Formula, Symmetry, System, Method, Result
Ba2CuAuAs2, "C2/m, monoclinic", -, GAM, D(E) averaged from about 0.4 eV below to about 0.4 eV above E_F 0.161 states/eV per atom
NbV2Ga2, C2/m, "neutral V vacancy, 30-atom cell", r2SCAN+D3(BJ), D(E) averaged from about 0.4 eV below to about 0.4 eV above E_F 0.639 states/eV per atom
A15 trimolybdenum silicide, -, "Al substituting for Mo, 1-in-24 replacement", PBEsol, D(E) averaged from about 0.4 eV below to about 0.4 eV above E_F 0.488 states/eV per atom
ZrPd3Ge2, Pmc21, "Al substituting for Ge (next to 8 Pd and 1 Zr), 1 in 8", r2SCAN+SOC, D(E) averaged from about 0.4 eV below to about 0.4 eV above E_F 0.521 states/eV per atom
VZn7, "Fm-3m, cubic", "neutral Zn vacancy (next to 2 V and 10 Zn), 32-atom supercell", r2SCAN+D3(BJ)-ATM, D(E) averaged from about 0.4 eV below to about 0.4 eV above E_F 0.387 states/eV per atom; spin polarization around the Fermi energy -13.38 %; net μ_spin per cell 2.291 Bohr magnetons; largest single-site spin moment (m_max) 1.387 Bohr magnetons
C15 TaV2, "Fd-3m, cubic", "Co substituting for vanadium, 1-in-16 replacement", r2SCAN, D(E) averaged from about 0.4 eV below to about 0.4 eV above E_F 0.949 states/eV per atom
Zr6FeSi2, "P31m, trigonal", "Pb substituting for Si, 1-in-6 replacement", r2SCAN+SOC, D(E) averaged from about 0.4 eV below to about 0.4 eV above E_F 0.998 states/eV per atom
ZrAu3Al2, "P63/mmc, hexagonal", "Pt substituting for Au (11-fold site), 1-in-18 replacement", r2SCAN, D(E) averaged from about 0.4 eV below to about 0.4 eV above E_F 0.396 states/eV per atom
Na2NbF6, P42/mnm, "V substituting for Nb, 1 in 4", PBEsol, D(E) averaged from about 0.4 eV below to about 0.4 eV above E_F 0.421 states/eV per atom; spin polarization around the Fermi energy 85.56 %; net μ_spin per cell 4 Bohr magnetons; largest single-site spin moment (m_max) 1.355 Bohr magnetons
Y2Au2Pb, "P42/mnm, tetragonal", "Ag substituting for Pb, 1-in-8 replacement", r2SCAN, D(E) averaged from about 0.4 eV below to about 0.4 eV above E_F 0.490 states/eV per atom
PbPdO2, Imma, "Ag substituting for Pd, 1 in 8", r2SCAN+rVV10, D(E) averaged from about 0.4 eV below to about 0.4 eV above E_F 0.210 states/eV per atom
W2Si, "I4/mcm, tetragonal", "Sn substituting for Si, 1-in-8 replacement", rSCAN, D(E) averaged from about 0.4 eV below to about 0.4 eV above E_F 0.554 states/eV per atom